Si(111) surface with every top-layer atom capped by a single Cl, one impact of a neutral 25 eV Ar atom, normal incidence, aimed 0.1 Å from the highest Si atom, on a line passing 0.10 Å from an Cl 2.1 Å above the top and 0.10 Å from an Si at the top, slab at 0 K, at the moment of greatest force on the projectile
functional: r2SCAN+rVV10 on r2SCAN geometries
remark: not checked against measurements; one trajectory, not a mean
potential energy relative to the slab at rest and the projectile at infinity: 13.52 eV

fluorinated monoclinic HfO2(-111), with 18.3 F per nm², after 4.6 exchanges per nm² of O for 2 F, one impact of a neutral 25 eV Ar atom, incident along the normal, on a line that passes 0.85 Å from F 2.1 Å below the top and 1.61 Å from Hf 2.9 Å below the top, slab at 0 K, at the moment of the greatest force on the projectile
functional: r²SCAN
remark: not checked against measurements; one trajectory, not a mean
potential energy relative to the slab at rest and the projectile at infinity: 7.21 eV